## AlNa₃P₂(010) surface (Ibam), Na termination above P, from the bulk band edges
DFT-HSE06 results
electron affinity: 0.91 eV

## GeIn₄Sb₂Te(001) surface (I4̄2m), half a layer of In termination above 2 Sb, from the bulk band edges
DFT-HSE06 results
electron affinity: 4.24 eV

## Ba2VN3 (Cmce), (001) surface, ending in N over Ba, from the bulk band edges
DFT-r2SCAN results
electron affinity: 1.82 eV

## Al₅CuS₈(110) surface (F4̄3m), S (out of AlS₂) termination above AlS (out of AlS₂) and CuAl₃S₄, from the bulk band edges
DFT-r2SCAN results
electron affinity: 4.03 eV

## H₄Na₂O₄Zn(010) surface (P2₁/c), H termination above O, OH₂, Na and OH, from the bulk band edges
DFT-HSE06 results
electron affinity: 1.51 eV

## O₁₂S₃Y₂(0001) surface (R3̄c), Y termination above 3 O, from the bulk band edges
DFT-HSE06 results
electron affinity: 0.60 eV

## BaO₁₂Sr₃Ti₄(001) surface (P4/mmm), BaO termination above TiO₂, from the bulk band edges
DFT-HSE06 results
electron affinity: 0.38 eV

## Ag2SnTeS2 (Cmc21), (110) surface, ending in AgSnTeS over Ag, from the bulk band edges
r2SCAN+rVV10 results
electron affinity: 4.87 eV

## Sc3SbO7 (C2221), (001) surface, ending in 2 O over ScSb, from the bulk band edges
DFT-r2SCAN results
electron affinity: 2.65 eV

## ordered Mg₀.₈Cd₀.₂S(101̄0) surface (P3m1), Mg₃Cd₂S₅ termination above Mg₅S₅, from the bulk band edges
DFT-r2SCAN results
electron affinity: 3.57 eV

## orthorhombic perovskite CaO₃Zr(100) surface, 2 O termination above CaO, from the bulk band edges
DFT-r2SCAN results
electron affinity: 2.15 eV

## rutile O₂Sn(110) surface (P4₂/mnm), O termination above Sn₂O₂, from the bulk band edges
DFT-HSE06 results
electron affinity: 6.35 eV
expt.: O2Sn (P42/mnm): electron affinity 4.8 eV

## AgAlSeS (Cc), (11-1) surface, ending in Ag over S, from the bulk band edges
DFT-r2SCAN results
electron affinity: 3.77 eV

## Sn2TeSe3 (Pm), (20-1) surface, ending in Se over Sn and Se, from the bulk band edges
DFT-HSE06 results
electron affinity: 5.49 eV

## K₃NdO₈V₂(001) surface (P2₁/m), O (out of KVO₂) termination above KVO (out of KVO₂) and 2 O, from the bulk band edges
DFT-r2SCAN results
remark: 4f levels left out
electron affinity: 3.22 eV

## Al₃NO₃(001) surface (Pnma), half a layer of Al₂O₄ termination above Al, from the bulk band edges
DFT-r2SCAN results
electron affinity: 3.16 eV